Computed values

Mo(110)-(2×1)-O (θ = 1/2, 3-fold hollow sites), Cl atom (bonded to 3 Mo of the surface) of reacted SiHCl3 (split into Cl2HSi (on O) and Cl (on Mo)), coverage 0.89 per nm² / RPBE ΔSCF on r2SCAN+rVV10 geometries (remark: not checked against measurements; other products may be lower) / chemical shift of the chlorine 2p3/2 binding energy relative to chlorine bonded to silicon in SiHCl<sub>3</sub> vapour, corrected by adding the work function of the adsorbate-free surface -2.48 eV
α-AlF<sub>3</sub>(01-12) at the pentacoordinated surface site, reaction Al* + 3 F* + 2 HCOOH(g) → Al vacancy + AlF(HCOO)2(g) + 2 HF(g) at a top Al atom (originally bonded to 5 F), 1.92 nm² cell / ωB97M-V//r2SCAN+rVV10 (remark: r2SCAN+rVV10 missed its lab check on which materials etch) / energy of the overall reaction per atom removed 5.25 eV
CHCHCHCCH* → CHCCHCHC* + H* on the Si-terminated NbSi<sub>2</sub>(10-12) surface / harmonic transition-state theory on rev-vdW-DF2 (remark: this method missed its lab check on barriers) / log10(k<sub>1</sub>/s⁻¹), forward step, T = 200 °C 5.6 / log10(k<sub>1</sub>/s⁻¹), forward step, T = 300 °C 6.9 / log10(k<sub>1</sub>/s⁻¹), forward step, T = 400 °C 7.9 / log10 of the reverse rate constant in s⁻¹ at 300 °C, per site at unit coverages 6.4
gaseous SiHF2Br⁺, doublet, cation of: bromodifluorosilane / ωB97X-D3(BJ) / Hirshfeld N<sub>α</sub> − N<sub>β</sub> for each F atom 0.01 / Hirshfeld atomic spin population of bromine 0.96